First-principles data

Formula; Case; Functional; Remark; Isotropic hyperfine coupling a_iso(¹H) [MHz]; A_min(¹H) (hyperfine principal value of smallest magnitude) [MHz]; Principal ¹H hyperfine coupling constant of intermediate magnitude [MHz]; ¹H hyperfine interaction along the principal axis of strongest coupling [MHz]
a-InGaZnO4 (cooling rate 270 K/ps); "H atom (neighbours In at 1.92 Å (which has 3 O), In at 1.93 Å (4 O); nearest O at 2.59 and 2.63 Å) at an O vacancy holding one H (charge 0; as H on metal; the missing O was bonded to 2 In and 1 Zn; nearest metals In at 1.8 Å, In at 2.0 Å, In at 2.6 Å, Ga at 3.2 Å and Ga at 3.3 Å)"; LAK on r²SCAN geometries; "not checked against measurements; a learned potential made the glass; this form is never the stable one in HSE06"; 59.1; 56.3; 56.8; 64.2